Calculated properties

According to r2SCAN meta-GGA, Sr₂LuAsO₆ in C2/m, #12 has an As-site bond length averaged over the 6 nearest neighbours of 1.841 Å.